With the study of a molecule's splitting in DFT (r2SCAN, on a path from the gas that only a learned potential relaxed), we obtain for the (010) In4Ni2Tm5 surface [Pbam] (remark: on (010)) an activation barrier E_a for dissociative adsorption of H2S(g) calculated with the r2SCAN functional of 0.00 eV.